Calculated properties

ordered HgS₀.₅Se₀.₅ in #156, substitutional Ga impurity at the Hg site (site 3 of 6), 1 in 18 / DFT-PBEsol / energy of substitution: -0.7 eV
Ge₆Si in #12, substitutional As impurity at the Ge site (site 3 of 6), 1 in 36 / DFT-PBEsol (remark: doubtful: it includes the strain energy of another functional's geometry) / energy of substitution: 0.5 eV
SnAlSrH in #156, substitutional P impurity at the Sn site, 1 in 9 / DFT (LDA) (remark: doubtful: it includes the strain energy of another functional's geometry) / energy of substitution: -0.4 eV
In3GaP3As in Cm, Cd substituting for In (site 2 of 3), 1 in 12 / DFT-r2SCAN / energy of substitution: 1.1 eV
PtS2 in P-3m1, P substituting for S, under -0.8% of biaxial strain in the (0001) plane, 1 in 18 / PBE+D3(BJ) / energy of substitution: 0.3 eV
AlLaO₃ in #74, substitutional Bi impurity at the La site, 1 in 8 / DFT-PBEsol / energy of substitution: 6.3 eV
BN in P-6m2, S substituting for N (site 1 of 2), 1 in 18 / DFT (LDA) (remark: doubtful: it includes the strain energy of another functional's geometry) / energy of substitution: 6.9 eV
ordered HgSe₀.₅Te₀.₅ in #156, substitutional Mn impurity at the Hg site (next to 1 Se and 3 Te), 1 in 18 / MACE-MPA-0 (machine-learned potential) / energy of substitution: -0.2 eV